Simulation summary

Task: estimate the HSE06 without dispersion (on r²SCAN+D3's structures) result for BeTe2O3F4 (Pmn21) (scheme: MBD-FI, parts: layers).
Answer: exfoliation energy per unit area from dispersion-uncorrected HSE06 42.6 meV/Å²